DFT results

At the TASK on r2SCAN geometries level, BAs (space group F-43m) doped with 5.7×10²⁰ cm⁻³ S occupying 1.56% of the As sublattice (periodic array of neutral dopants, at the undoped r2SCAN lattice, no spin-orbit coupling) (remark: not checked against measurements) shows a conduction band edge shift ΔEc on doping (lowest split level) of -0.088 eV, a spectral weight of the lowest level formed by splitting of the conduction band edge Ec of 80 %, a doping-induced shift of the second-lowest level of the split conduction band edge of -0.034 eV and a spectral weight of the second-lowest CBM-derived level of 15 %. According to TASK on r2SCAN geometries, InAlP2 (space group P-4m2) in which Si replaces 3.12% of the Al atoms (3.4×10²⁰ cm⁻³) (ordered alloy, periodic array of neutral dopants, at the undoped r2SCAN lattice, no spin-orbit coupling) (remark: not checked against measurements) has a conduction band edge shift ΔEc on doping (lowest split level) of -0.076 eV, a spectral weight of the lowest level formed by splitting of the conduction band edge Ec of 79 %, a doping-induced shift of the second-lowest level of the split conduction band edge of 0.066 eV and a spectral weight of the second-lowest CBM-derived level of 17 %. According to LAK on r2SCAN geometries, GaAlAs2 (space group P-4m2) in which Cd replaces 6.25% of the Ga atoms (6.8×10²⁰ cm⁻³) (ordered alloy, periodic array of neutral dopants, at the undoped r2SCAN lattice, no spin-orbit coupling) (remark: not checked against measurements) has a conduction band edge shift ΔEc on doping (lowest split level) of 0.032 eV, a spectral weight of the lowest level formed by splitting of the conduction band edge Ec of 49 %, a doping-induced shift of the second-lowest level of the split conduction band edge of 0.077 eV, a spectral weight of the second-lowest CBM-derived level of 32 %, an energy shift upon doping of the third-lowest level of the split conduction band minimum of 0.480 eV and a spectral weight of the third-lowest CBM-derived level of 11 %. According to TASK on r2SCAN geometries, a 3C-SiC crystal (F-43m) with 3.0×10²¹ lead atoms per cubic centimeter incorporated on 6.25% of its carbon sites (periodic array of neutral dopants, at the undoped r2SCAN lattice, no spin-orbit coupling) (remark: not checked against measurements; the doped cell is a semimetal; the conduction band edge is ill-defined) has a conduction band edge shift ΔEc on doping (lowest split level) of -1.042 eV, a spectral weight of the lowest level formed by splitting of the conduction band edge Ec of 29 %, a doping-induced shift of the second-lowest level of the split conduction band edge of 0.319 eV and a spectral weight of the second-lowest CBM-derived level of 62 %. According to TASK on r2SCAN geometries, the F-43m phase of InP with N-for-P substitution at 6.25% of the P positions (doping level 1.2×10²¹ cm⁻³) (periodic array of neutral dopants, at the undoped r2SCAN+rVV10 lattice, no spin-orbit coupling) (remark: not checked against measurements) has a conduction band edge shift ΔEc on doping (lowest split level) of -0.712 eV, a spectral weight of the lowest level formed by splitting of the conduction band edge Ec of 73 %, a doping-induced shift of the second-lowest level of the split conduction band edge of 1.031 eV and a spectral weight of the second-lowest CBM-derived level of 18 %. At the TASK on r2SCAN+rVV10 geometries level, osmium-doped 2H-WSe2 (P63/mmc) at a doping level of 6.7×10²⁰ atoms/cm³ (4.17% W-site substitution) (bulk layered crystal, periodic array of neutral dopants, at the undoped r2SCAN+rVV10 lattice, site symmetry mm2, no spin-orbit coupling) (remark: not checked against measurements) shows a conduction band edge shift ΔEc on doping (lowest split level) of -0.238 eV, a spectral weight of the lowest level formed by splitting of the conduction band edge Ec of 15 %, a doping-induced shift of the second-lowest level of the split conduction band edge of -0.149 eV, a spectral weight of the second-lowest CBM-derived level of 14 %, an energy shift upon doping of the third-lowest level of the split conduction band minimum of -0.022 eV and a spectral weight of the third-lowest CBM-derived level of 39 %. According to LAK on r2SCAN geometries, GaAlAs2 (P-4m2) containing 1.4×10²¹ C atoms/cm³ in place of 12.5% of the Ga atoms (ordered alloy, periodic array of neutral dopants, at the undoped r2SCAN lattice, no spin-orbit coupling) (remark: not checked against measurements; its carriers are neither clearly free nor bound; the conduction band edge is ill-defined) has a doping-induced shift of the lowest majority-spin CBM sublevel of -1.166 eV, a percentage spectral weight in the lowest-lying majority-spin level of the split conduction band bottom of 27 %, a majority-spin energy shift due to doping of the second-lowest-lying level of the split conduction band bottom of -0.118 eV, a spectral weight of the second-lowest component of the split conduction band edge, spin majority of 45 %, a ΔE on doping of the third-lowest level into which the CB edge splits, majority spin of 0.604 eV and a spectral weight of the third-lowest CBM-derived level (majority spin) of 15 %. At the LAK on r2SCAN geometries level, InAlP2 in space group P-4m2 doped to 1.4×10²¹ cm⁻³ with Se on the P sublattice (6.25% of sites) (ordered alloy, periodic array of neutral dopants, at the undoped r2SCAN lattice, no spin-orbit coupling) (remark: not checked against measurements) shows a conduction band edge shift ΔEc on doping (lowest split level) of -0.245 eV, a spectral weight of the lowest level formed by splitting of the conduction band edge Ec of 42 %, a doping-induced shift of the second-lowest level of the split conduction band edge of 0.061 eV and a spectral weight of the second-lowest CBM-derived level of 50 %. At the r²SCAN level, Si3Ge (space group P-4m2) in which Mn replaces 2.08% of the Si atoms (7.5×10²⁰ cm⁻³) (ordered alloy, periodic array of neutral dopants, site beside 2 Si and 2 Ge, at the undoped r2SCAN lattice, site symmetry mm2, no spin-orbit coupling) (remark: not checked against measurements; another form is close in energy, and other methods may prefer it; its carriers are neither clearly free nor bound; the conduction band edge is ill-defined) shows a doping-induced shift of the lowest majority-spin CBM sublevel of 0.027 eV, a percentage spectral weight in the lowest-lying majority-spin level of the split conduction band bottom of 20 %, a majority-spin energy shift due to doping of the second-lowest-lying level of the split conduction band bottom of 0.095 eV and a spectral weight of the second-lowest component of the split conduction band edge, spin majority of 75 %. At the TASK on r2SCAN geometries level, AlAs (space group F-43m) doped with 3.4×10²⁰ cm⁻³ S occupying 1.56% of the As sublattice (periodic array of neutral dopants, at the undoped r2SCAN lattice, no spin-orbit coupling) (remark: not checked against measurements) shows a conduction band edge shift ΔEc on doping (lowest split level) of -0.085 eV, a spectral weight of the lowest level formed by splitting of the conduction band edge Ec of 32 %, a doping-induced shift of the second-lowest level of the split conduction band edge of -0.035 eV and a spectral weight of the second-lowest CBM-derived level of 66 %. According to LAK on r2SCAN geometries, 1.3×10²¹ cm⁻³ Ti-doped SiC (polytype 4H, P63mc, C-site dopant fraction 2.78%) (periodic array of neutral dopants, site beside 4 Si (quasi-cubic), at the undoped r2SCAN lattice, site symmetry m, no spin-orbit coupling) (remark: not checked against measurements; the conduction band edge is ill-defined) has a conduction band edge shift ΔEc on doping (lowest split level) of -1.141 eV, a spectral weight of the lowest level formed by splitting of the conduction band edge Ec of 11 %, a doping-induced shift of the second-lowest level of the split conduction band edge of -0.122 eV, a spectral weight of the second-lowest CBM-derived level of 34 %, an energy shift upon doping of the third-lowest level of the split conduction band minimum of 0.061 eV and a spectral weight of the third-lowest CBM-derived level of 12 %. At the LAK on r2SCAN geometries level, AlSb (space group F-43m) doped with 2.7×10²⁰ cm⁻³ C occupying 1.56% of the Sb sublattice (periodic array of neutral dopants, at the undoped r2SCAN+rVV10 lattice, no spin-orbit coupling) (remark: not checked against measurements) shows a conduction band edge shift ΔEc on doping (lowest split level) of -0.021 eV, a spectral weight of the lowest level formed by splitting of the conduction band edge Ec of 67 %, a doping-induced shift of the second-lowest level of the split conduction band edge of 0.084 eV and a spectral weight of the second-lowest CBM-derived level of 29 %.